Q: What does r²SCAN+U give for BaIn2CrF8 in P-1?
A: The Pugh's ductility index (B/G) is 2.58, the v_l is 3.59 km/s, the S-wave velocity V_S is 1.81 km/s, the Debye-averaged speed of sound is 2.03 km/s, the Debye temperature is 239 K and the minimum lattice contribution to the thermal conductivity is 0.63 W/m·K.

Task: estimate the r2SCAN result for Fe2AgAl3 in P4/mmm (remark: metallic, and in good metals electrons carry most of the heat).
Answer: Pugh's ductility index (B/G) 1.66, v_l 5.83 km/s, S-wave velocity V_S 3.37 km/s, Debye-averaged speed of sound 3.74 km/s, Debye temperature 468 K and minimum lattice contribution to the thermal conductivity 1.2 W/m·K

Q: What does r²SCAN+rVV10 give for CH4LiN3 in P21/c?
A: The Pugh's ductility index (B/G) is 1.82, the v_l is 6.12 km/s, the S-wave velocity V_S is 3.44 km/s, the Debye-averaged speed of sound is 3.83 km/s, the Debye temperature is 576 K and the minimum lattice contribution to the thermal conductivity is 1.8 W/m·K.

Task: estimate the r2SCAN result for Cs2Na2ThO4 in C2/m.
Answer: Pugh's ductility index (B/G) 2.00, v_l 3.57 km/s, S-wave velocity V_S 1.96 km/s, Debye-averaged speed of sound 2.18 km/s, Debye temperature 236 K and minimum lattice contribution to the thermal conductivity 0.55 W/m·K

Task: estimate the r²SCAN+U result for Eu2MnSi2O7 in P-42_1m.
Answer: Pugh's ductility index (B/G) 2.50, v_l 5.21 km/s, S-wave velocity V_S 2.66 km/s, Debye-averaged speed of sound 2.98 km/s, Debye temperature 367 K and minimum lattice contribution to the thermal conductivity 1.0 W/m·K

Q: What does r2SCAN give for Ca3NiPd2Pt6 in R-3m (remark: metallic, and in good metals electrons carry most of the heat)?
A: The Pugh's ductility index (B/G) is 2.26, the v_l is 4.35 km/s, the S-wave velocity V_S is 2.29 km/s, the Debye-averaged speed of sound is 2.56 km/s, the Debye temperature is 292 K and the minimum lattice contribution to the thermal conductivity is 0.73 W/m·K.

Task: estimate the r2SCAN result for Ca3(BO3)2 in P-1.
Answer: Pugh's ductility index (B/G) 1.99, v_l 7.01 km/s, S-wave velocity V_S 3.85 km/s, Debye-averaged speed of sound 4.29 km/s, Debye temperature 564 K and minimum lattice contribution to the thermal conductivity 1.6 W/m·K

Q: What does r2SCAN give for trirutile LiNbWO6?
A: The Pugh's ductility index (B/G) is 1.76, the v_l is 5.77 km/s, the S-wave velocity V_S is 3.28 km/s, the Debye-averaged speed of sound is 3.65 km/s, the Debye temperature is 484 K and the minimum lattice contribution to the thermal conductivity is 1.4 W/m·K.